Calculated properties

Calculations on the SrCaTi2O6 (100) surface (#121) (5.4 Å film) with MACE-MPA-0 (machine-learned potential) yield a surface energy of 0.75 J m-2.

With EAM (force field), we obtain for the Mg2PtAl (11-20) surface (#194) (10.9 Å film) a surface energy of 0.91 J m-2.

Calculations on the SrLaSi4 (100) surface (#119) (6.6 Å film) with r2SCAN+SOC (remark: doubtful: it includes the strain energy of another functional's geometry) yield a surface energy of 1.01 J m-2.

With rMS-RPBEl, we obtain for the Ti2Mo5 (0001) surface (#166) (12.7 Å film) (remark: doubtful: it includes the strain energy of another functional's geometry) a surface energy of 3.33 J m-2.